Calculated properties

[HSE06+D3(BJ)] Cu₂VTeS₃ (space group Cm): mean atomic volume = 20.3 Å³ per atom